Calculated properties

Q: What does MACE-MPA-0 (machine-learned potential) give for Al1 Cu1 O6 Ti2 (No. 146) (+1.2% biaxial strain parallel to (0001))?
A: The strain energy per atom is 3.792 meV per atom and the mean in-plane stress σ∥ (positive = tensile) is 4.926 GPa.

Task: estimate the PET-OMAD-S (machine-learned potential) result for a sheet of MoSSe (+3.6% uniaxial strain along a shortest lattice vector).
Answer: strain energy per atom 12.85 meV per atom and uniaxial membrane stress (negative in compression) 3.815 N/m